Simulation summary

r2SCAN with HSE06 band edges gives NiSi on Ge(110) an electron barrier of 0.585 eV and a hole barrier of 0.0677 eV.

r2SCAN+rVV10 predicts that Al(100) [Fm-3m]/Hf3Te2(001) [I4/mmm] has a work of separation of 0.436 J/m², a shortest distance across of 3.12 Å and a contact potential of 0.227 eV.

r2SCAN+rVV10 gives two-layer VI2 (remark: this method failed a lab check: normal stiffness) a normal stiffness of 35.6 GPa/nm.

HSE06 with r2SCAN's spin-orbit shift predicts that 1L-PtTe2/1L-WSSe has a calculated lower sheet's gap of 1.90 eV and a calculated upper sheet's gap of 0.646 eV.

r²SCAN predicts that orthorhombic ZrNiGe (Pnma, orthorhombic) has a volume of 16 Å³/atom.

r2SCAN+rVV10 predicts that NaCl(110) (rock salt type) with a Cd(0001) overlayer has a spacing of 3.23 Å.

r2SCAN+rVV10 with HSE06 band edges predicts that SiO2(01-11) [P3221]/AlF3(10-14) [R-3c] has a valence offset (film less substrate) of 3.12 eV and a conduction offset (film less substrate) of 0.241 eV.

r2SCAN+rVV10 with HSE06 band edges predicts that Sb2Te3(0001) [R-3m]/BeSe(110) [F-43m] has a valence offset (film less substrate) of 1.65 eV and a conduction offset (film less substrate) of -1.47 eV.

r2SCAN+rVV10 predicts that Ba2BiSbO6(10-14) [R-3]/BaBiO3(10-1) [C2/m] has a work of separation of 1.84 J/m², a shortest distance across of 2.00 Å and an interface dipole of 0.0817 eV.

r2SCAN+rVV10 with HSE06 band edges predicts that I-42m Cu2HgSiTe4(110) on P212121 BaSiO3(001) has a valence offset (film less substrate) of 2.70 eV and a conduction offset (film less substrate) of -3.07 eV.

HSE06 + spin-orbit coupling predicts that the Ga0.9375Al0.0625N/AlN interface on a (0001) Al0.4375Ga0.5625N substrate has an electron barrier from the first layer into the second of 1.30 eV, a calculated first layer's gap of 3.41 eV and a calculated second layer's gap of 5.32 eV.

r2SCAN+rVV10 gives ZrO2(001) (tetragonal zirconia structure) with a NiAl(110) overlayer a spacing of 2.00 Å.

r²SCAN predicts that tetragonal Zr6ZnTl (P4/mmm, tetragonal) has a work of adhesion to Mg(0001) by r2SCAN of 2.10 J/m², an energy of the interface with Mg(0001) by r2SCAN of 0.15 J/m² and a wetting ratio with Mg(0001) by r2SCAN of 1.721.

r2SCAN+rVV10 predicts that RbCaF3(110) [Pm-3m]/CuGaS2(110) [I-42d] has a work of separation of 0.716 J/m², a shortest distance across of 1.87 Å and an interface dipole of -0.539 eV.

r2SCAN+rVV10 gives NbGe2(0001) [P6222]/Li2O(111) [Fm-3m] a shortest distance across of 1.90 Å and an interface dipole of 2.36 eV.

r2SCAN+rVV10 with HSE06 band edges gives P-3m1 Cs2PtC2(10-10) on F-43m InP(110) a valence offset (film less substrate) of 1.61 eV and a conduction offset (film less substrate) of 1.74 eV.

r²SCAN gives tetragonal Hf8N5 (P-4m2, tetragonal) an energy of formation of -1.5 eV/atom.

r2SCAN+rVV10 predicts that NaF(100) [Fm-3m]/KAlF4(001) [P4/mbm] has a work of separation of 0.194 J/m², a shortest distance across of 2.83 Å and an interface dipole of 0.624 eV.

r2SCAN+rVV10 with HSE06 band edges predicts that a V3B2(100) [P4/mbm]/LaTaO4(001) [P21/c] stack (remark: this method failed a lab check: a barrier's change between two metals on one substrate) has an electron barrier of 1.48 eV and a hole barrier of 3.52 eV.

r2SCAN+rVV10 with HSE06 band edges predicts that P4mm PbTiO3(210) on P4/nmm SrHBr(001) has a valence offset (film less substrate) of 0.802 eV and a conduction offset (film less substrate) of -1.12 eV.

r²SCAN predicts that Ti3Sn/a-SiO2 (remark: a learned potential made the glass) has an effective work function of 4.10 eV, a work function of the parted electrode of 4.01 eV and a unrelaxed work of separation of 0.911 J/m².

r2SCAN+rVV10 with HSE06 band edges predicts that a Ti(0001) [P63/mmc]/TaBO4(110) [I41/amd] stack (remark: this method failed a lab check: a barrier's change between two metals on one substrate) has an electron barrier of 0.858 eV and a hole barrier of 4.44 eV.

r2SCAN+rVV10 predicts that Pm-3m MgPd(100) on P213 RhSi(100) has a work of separation of 2.96 J/m², a shortest distance across of 2.27 Å and a contact potential of 0.00254 eV.

r2SCAN+rVV10 gives PrNbO4(110) [C2/c]/ZnSiN2(100) [Pna21] a work of separation of 1.61 J/m², a shortest distance across of 1.68 Å and an interface dipole of -1.68 eV.

r2SCAN+rVV10 with HSE06 band edges gives a ScAs(100) [Fm-3m]/Sr2TiO4(001) [I4/mmm] stack (remark: this method failed a lab check: a barrier's change between two metals on one substrate) an electron barrier of 0.184 eV and a hole barrier of 3.35 eV.

r2SCAN+rVV10 predicts that WSi2(110) [I4/mmm]/BaO2(001) [I4/mmm] (remark: this method failed a lab check: work of separation) has a work of separation of 2.22 J/m².

r2SCAN+rVV10 gives tetragonal Y4TaN5 (I4, tetragonal) a work of adhesion to Cu(001) by r2SCAN+rVV10 of 2.00 J/m² and a wetting ratio with Cu(001) by r2SCAN+rVV10 of 0.49.

r²SCAN predicts that MgPt/a-Al2O3 (remark: a learned potential made the glass) has a work function of the parted electrode of 3.43 eV and a unrelaxed work of separation of 1.95 J/m².

r2SCAN+rVV10 predicts that I4/mmm Ba2SnO4(001) on F-43m ZnTe(110) has a work of separation of 0.494 J/m², a shortest distance across of 1.86 Å and an interface dipole of -2.92 eV.

r2SCAN+rVV10 gives HfO2(−111) (baddeleyite structure) with a Ru(0001) overlayer a spacing of 1.89 Å.

r2SCAN with HSE06 band edges predicts that a film of CoSi on SiGe(100) has an electron barrier of 0.811 eV and a hole barrier of 0.223 eV.

r2SCAN+rVV10 with HSE06 band edges gives InGaP2(112) [P-4m2] [zincblende (110)]/MoS2(0001) [R3m] a valence offset (film less substrate) of 0.166 eV and a conduction offset (film less substrate) of 0.536 eV.